Calculated properties

At the r2SCAN level, Y<sub>2</sub>RhCu<sub>2</sub> in C2/m shows a single-crystal elastic constant C44 of 37.9 GPa, a single-crystal elastic constant C55 of 29.7 GPa, a single-crystal elastic constant C66 of 33.4 GPa, a single-crystal elastic constant C15 of 7.8 GPa, a single-crystal elastic constant C25 of 15.4 GPa and a single-crystal elastic constant C35 of -2.1 GPa.

According to r2SCAN, RbLa9Ir4O24 in I4/m has a single-crystal elastic constant C16 of -7.6 GPa.

According to r2SCAN, CrVS<sub>3</sub> in P2<sub>1</sub>/m has a single-crystal elastic constant C44 of 55.8 GPa, a single-crystal elastic constant C55 of 41.6 GPa, a single-crystal elastic constant C66 of 46.8 GPa, a single-crystal elastic constant C15 of -2.9 GPa, a single-crystal elastic constant C25 of 6.7 GPa and a single-crystal elastic constant C35 of 19.1 GPa.

According to r2SCAN, Ca<sub>3</sub>PbH<sub>2</sub> in Cmcm has a single-crystal elastic constant C11 of 58.8 GPa, a single-crystal elastic constant C12 of 19.5 GPa, a single-crystal elastic constant C13 of 25.5 GPa, a single-crystal elastic constant C22 of 58.5 GPa, a single-crystal elastic constant C23 of 23.8 GPa and a single-crystal elastic constant C33 of 81.6 GPa.

According to r2SCAN, CaNi<sub>2</sub>P<sub>2</sub> in P4/nmm has a single-crystal elastic constant C11 of 191 GPa, a single-crystal elastic constant C12 of 79.8 GPa, a single-crystal elastic constant C13 of 95.4 GPa, a single-crystal elastic constant C33 of 211 GPa, a single-crystal elastic constant C44 of 66.0 GPa and a single-crystal elastic constant C66 of 43.9 GPa.

At the r2SCAN level, Sc<sub>3</sub>Zn<sub>2</sub>In<sub>3</sub> in P-62m shows a single-crystal elastic constant C11 of 126 GPa, a single-crystal elastic constant C12 of 48.0 GPa, a single-crystal elastic constant C13 of 61.8 GPa, a single-crystal elastic constant C33 of 89.8 GPa and a single-crystal elastic constant C44 of 76.2 GPa.

At the r²SCAN+rVV10 level, C<sub>12</sub>H<sub>17</sub>FN<sub>2</sub>O<sub>3</sub> in P-1 shows a single-crystal elastic constant C24 of -2.0 GPa, a single-crystal elastic constant C25 of 4.7 GPa, a single-crystal elastic constant C26 of -4.1 GPa, a single-crystal elastic constant C34 of -2.4 GPa, a single-crystal elastic constant C35 of 3.5 GPa and a single-crystal elastic constant C36 of 0.6 GPa.

According to r2SCAN, V<sub>6</sub>IrAu in Pm-3 has a single-crystal elastic constant C11 of 388 GPa, a single-crystal elastic constant C12 of 103 GPa and a single-crystal elastic constant C44 of 87.4 GPa.

According to r²SCAN+U+rVV10, C<sub>2</sub>H<sub>14</sub>CuF<sub>8</sub>N<sub>2</sub>O<sub>4</sub>V<sub>2</sub> in P-1 has a single-crystal elastic constant C44 of 12.2 GPa, a single-crystal elastic constant C55 of 11.5 GPa, a single-crystal elastic constant C66 of 27.5 GPa, a single-crystal elastic constant C14 of -1.5 GPa, a single-crystal elastic constant C15 of -0.6 GPa and a single-crystal elastic constant C16 of -5.0 GPa.

At the r2SCAN level, CuSeO<sub>4</sub>·H<sub>2</sub>O in P-1 shows a single-crystal elastic constant C44 of 37.1 GPa, a single-crystal elastic constant C55 of 23.3 GPa, a single-crystal elastic constant C66 of 26.6 GPa, a single-crystal elastic constant C14 of -8.9 GPa, a single-crystal elastic constant C15 of 9.8 GPa and a single-crystal elastic constant C16 of 5.8 GPa.

According to r²SCAN+rVV10, BaBS<sub>3</sub> in P1 has a single-crystal elastic constant C45 of 0.5 GPa, a single-crystal elastic constant C46 of -3.0 GPa and a single-crystal elastic constant C56 of 6.4 GPa.

According to r2SCAN, Sr<sub>2</sub>Ir<sub>2</sub>In<sub>3</sub>Sn in Cm has a single-crystal elastic constant C46 of 0.5 GPa.

At the r²SCAN+rVV10 level, Ba2TeSe2 in I4/mmm (remark: elastically unstable) shows a single-crystal elastic constant C11 of 74.2 GPa, a single-crystal elastic constant C12 of 30.8 GPa, a single-crystal elastic constant C13 of 1.4 GPa, a single-crystal elastic constant C33 of 89.3 GPa, a single-crystal elastic constant C44 of -3.6 GPa and a single-crystal elastic constant C66 of 37.0 GPa.

At the r²SCAN+rVV10 level, Sn<sub>3</sub>S<sub>4</sub> in C2/m shows a single-crystal elastic constant C44 of 16.9 GPa, a single-crystal elastic constant C55 of 14.6 GPa, a single-crystal elastic constant C66 of 35.9 GPa, a single-crystal elastic constant C15 of 6.1 GPa, a single-crystal elastic constant C25 of 4.9 GPa and a single-crystal elastic constant C35 of 5.6 GPa.

According to r2SCAN, Ga<sub>2</sub>Sn<sub>3</sub> in I4/mmm (remark: elastically unstable) has a single-crystal elastic constant C11 of 48.4 GPa, a single-crystal elastic constant C12 of 56.2 GPa, a single-crystal elastic constant C13 of 46.6 GPa, a single-crystal elastic constant C33 of 59.1 GPa, a single-crystal elastic constant C44 of 5.7 GPa and a single-crystal elastic constant C66 of 19.9 GPa.

According to r2SCAN, Ba<sub>2</sub>(Se<sub>2</sub>O<sub>5</sub>)(SeO<sub>3</sub>) in P-1 has a single-crystal elastic constant C44 of 11.7 GPa, a single-crystal elastic constant C55 of 22.2 GPa, a single-crystal elastic constant C66 of 7.4 GPa, a single-crystal elastic constant C14 of 0.6 GPa, a single-crystal elastic constant C15 of -5.2 GPa and a single-crystal elastic constant C16 of -2.2 GPa.